DFT results

Within DFT-r2SCAN, FeCuCa2O3Se in P4/nmm is found to have a selenium electric field gradient (Vzz) of 7.81 ×10²¹ V/m² and a Se quadrupolar asymmetry parameter ηQ of 0.00.

LaSrLiTeO6 in F-43m was studied in DFT-r2SCAN, where its formation energy equals -2.52 eV atom⁻¹.